Task: estimate the DFT-r2SCAN result for cubic cobalt monogermanide.
Answer: field gradient Vzz (Co) -1.98 ×10²¹ V/m², field gradient's asymmetry (Co) 0.71, quadrupole coupling size (Co) 20.1 MHz, highest NQR line (Co) 4.08 MHz, field gradient Vzz (Ge) -7.91 ×10²¹ V/m² and field gradient's asymmetry (Ge) 0.03

Q: What does DFT-r2SCAN give for TiAgIn (space group #63)?
A: The field gradient Vzz (Ti) is -1.88 ×10²¹ V/m², the field gradient's asymmetry (Ti) is 0.93, the quadrupole coupling size (Ti) is 11.2 MHz, the highest NQR line (Ti) is 2.18 MHz, the field gradient Vzz (Ag) is 1.20 ×10²¹ V/m² and the field gradient's asymmetry (Ag) is 0.84.

Task: estimate the DFT-r2SCAN result for Li2PbCdF8 (space group Cmmm).
Answer: field gradient Vzz (Cd) -14.9 ×10²¹ V/m² and field gradient's asymmetry (Cd) 0.73

Task: estimate the DFT-r2SCAN result for RbCuNb3Cl9 (space group #2).
Answer: field gradient Vzz (Rb) -1.21 ×10²¹ V/m², field gradient's asymmetry (Rb) 0.37, quadrupole coupling size (Rb) 3.91 MHz, highest NQR line (Rb) 2.00 MHz, field gradient Vzz (Cu) 2.34 ×10²¹ V/m² and field gradient's asymmetry (Cu) 0.80

Task: estimate the DFT-r2SCAN result for V6PdGa (space group #200).
Answer: field gradient Vzz (V) -1.63 ×10²¹ V/m², field gradient's asymmetry (V) 0.13, quadrupole coupling size (V) 2.04 MHz, highest NQR line (V) 0.437 MHz, field gradient Vzz (Pd) 0.80 ×10²¹ V/m² and field gradient's asymmetry (Pd) 0.00

Task: estimate the DFT-r2SCAN result for SrSn5 (space group #71).
Answer: field gradient Vzz (Sr) -2.11 ×10²¹ V/m², field gradient's asymmetry (Sr) 0.67, quadrupole coupling size (Sr) 15.5 MHz and highest NQR line (Sr) 2.49 MHz

Task: estimate the r²SCAN+rVV10 result for Cs3Ce3SnSe8 (space group R-3m).
Answer: field gradient Vzz (Cs) -12.6 ×10²¹ V/m², field gradient's asymmetry (Cs) 0.41, quadrupole coupling size (Cs) 1.04 MHz, highest NQR line (Cs) 0.220 MHz, field gradient Vzz (Sn) -1.12 ×10²¹ V/m² and field gradient's asymmetry (Sn) 0.00

Q: What does DFT-r2SCAN give for Y2Ni3Zn (space group P63/mmc)?
A: The field gradient Vzz (Y) is 0.49 ×10²¹ V/m², the field gradient's asymmetry (Y) is 0.00, the field gradient Vzz (Ni) is -2.48 ×10²¹ V/m², the field gradient's asymmetry (Ni) is 0.07, the quadrupole coupling size (Ni) is 9.70 MHz and the highest NQR line (Ni) is 4.85 MHz.

Task: estimate the DFT-r2SCAN result for PtGeS (space group Pca21).
Answer: field gradient Vzz (Ge) 12.7 ×10²¹ V/m², field gradient's asymmetry (Ge) 0.05, quadrupole coupling size (Ge) 60.2 MHz, highest NQR line (Ge) 10.0 MHz, field gradient Vzz (S) 0.74 ×10²¹ V/m² and field gradient's asymmetry (S) 0.71

Q: What does r²SCAN+rVV10 give for Sr2Rh3PtBi4 (space group P-4m2)?
A: The field gradient Vzz (Sr) is -0.16 ×10²¹ V/m², the field gradient's asymmetry (Sr) is 0.29, the quadrupole coupling size (Sr) is 1.16 MHz and the highest NQR line (Sr) is 0.192 MHz.

Task: estimate the r²SCAN+rVV10 result for AgMnTe4 (space group #12).
Answer: field gradient Vzz (Ag) -9.94 ×10²¹ V/m², field gradient's asymmetry (Ag) 0.05, field gradient Vzz (Mn) 1.58 ×10²¹ V/m², field gradient's asymmetry (Mn) 0.28, quadrupole coupling size (Mn) 12.6 MHz and highest NQR line (Mn) 3.74 MHz

Task: estimate the DFT-r2SCAN result for NaLi3TiS4 (space group P-43m).
Answer: field gradient Vzz (S) -0.37 ×10²¹ V/m², field gradient's asymmetry (S) 0.00, quadrupole coupling size (S) 0.616 MHz and highest NQR line (S) 0.308 MHz